DFT results

[PBEsol] SnZrBr6 (R-3), (11-20) surface, 6.8 Å film: valence band maximum below the vacuum level = 6.63 eV
[SevenNet-0 (machine-learned potential)] Cd4Mn3Sc2 (Fmmm) (remark: doubtful: it relaxed to a cell whose proportions differ from the given one's by over 8%): V/N = 17.9 Å³ per atom
[PBEsol] Hf3N7Zr4 (C2/m), neutral H interstitial, 42-site supercell: electronic DOS in a window of about ±0.4 eV centered on the Fermi energy = 0.307 states/eV per atom
[r2SCAN] CHf3N6Zr4 (P1), O dopant on a N site (site 1 of 6), 1 of 12 replaced: substitutional energy = -1.16 eV
[PBEsol] P2Rh5Y2 (P4/mmm), Te dopant on a P site, 1 of 8 replaced: electronic DOS in a window of about ±0.4 eV centered on the Fermi energy = 0.479 states/eV per atom
[HSE06] Ba2O6SnTi (Fm-3m): theoretical largest energy gap near the Fermi level = 4.581 eV, theoretical E_LUMO − E_HOMO = 4.581 eV
[HSE03] SbAsTe3 (C2/m), sheet, 1 layer: theoretical direct band gap = 0.646 eV
[LDA] SiTaZr (I4/mmm): electronic DOS in a window of about ±0.2 eV centered on the Fermi energy = 0.514 states/eV per atom
[HSE06] (100) In5N2P2Sb surface (I-4m2), slab thickness = 3.9 Å (remark: doubtful: the gap is so narrow that the bands may be crossed or inverted): theoretical band gap = 0.12 eV
[HSE06] (010) BiO6ScSr2 surface (P2_1/c), slab thickness = 8.7 Å: theoretical direct band gap = 2.662 eV
[HSE06] Pb3Se4Sn2Te (Cm), neutral Pb on the Sn site (next to 6 Se), 30-atom simulation cell, with respect to the elemental phases (remark: doubtful: it includes the strain energy of another functional's geometry): defect formation enthalpy ΔH_f = -0.46 eV
[PBEsol] (101) Co4FeGa5 surface (P4/mmm), slab thickness = 11.1 Å: nearest-neighbor distance averaged over all atoms = 2.413 Å, slab thickness d between the centres of the outermost atoms = 10.51 Å, shortest interatomic distance d_min = 2.348 Å